Simulation summary

ordered PbS0.5Se0.5 in P3m1, (11-20) face, thickness t = 8.4 Å
functional: DFT (PBEsol)
VBM depth below vacuum: 4.48 eV

Zn2SiGeN4 in Pc
functional: MACE-MPA-0 (machine-learned potential)
formation energy: -0.55 eV atom⁻¹

β-Sn-type InSb, (1 0 0) face, thickness t = 8.7 Å
functional: DFT (PBEsol)
mean density of states in a window of roughly ±0.2 eV centred on E_F: 0.409 states/eV per atom

ordered CuS0.5Te0.5 in P4mm, nanosheet, 3-layer
functional: PBE+D3(BJ)
remark: doubtful
work function φ: 6.04 eV

PtNiSi2 in Pmn2_1, (1 0 0) face, thickness t = 6.9 Å
functional: DFT (PBEsol)
work function φ: 4.76 eV

Ti3AlC2 MAX phase, substitutional Si on the C site (Si_C), substituted fraction x = 1/16
functional: DFT (PBE)
a-axis length: 3.109 Å
lattice parameter c: 18.72 Å
mean dopant-site bond length (CN = 6): 2.328 Å
per-atom volume change ΔV/V_0: 2.249 %

PbSn3O8 in Cmmm, (1 0 0) face, thickness t = 6.8 Å
functional: DFT (PBEsol)
electron affinity χ: 6.72 eV

ilmenite-type CdSnO3, (11-20) face, thickness t = 8.2 Å
functional: DFT (PBEsol)
nearest-neighbor distance averaged over all atoms: 2.066 Å
slab thickness between the outermost nuclei: 7.400 Å
shortest interatomic distance: 1.991 Å

Al2InB3Sb5As in P1
functional: r2SCAN meta-GGA
crystallographic density D_x: 5.220 g cm⁻³
nearest-neighbor distance averaged over all atoms: 2.322 Å
a-axis length: 6.941 Å
unit-cell edge length b: 6.943 Å
lattice parameter c: 7.123 Å
mean interatomic distance between antimony and its 3 nearest neighbouring atoms: 2.442 Å

SnGeSeTe in R3m
functional: DFT (PBEsol)
remark: without LO-TO splitting
maximum zone-center phonon frequency (no LO-TO splitting): 165 cm-1

GaP, (110) film, about 8 Å thick, with N for the outermost P
functional: vdW-DF-C09
electron affinity χ: 4.89 eV

CoRu in P4/mmm
functional: DFT (PBEsol)
mean density of states in a window of roughly ±0.2 eV centred on E_F: 1.392 states/eV per atom
average Fermi velocity: 4.022 10⁵ m/s
DOS spin polarization near E_F: 14.50 %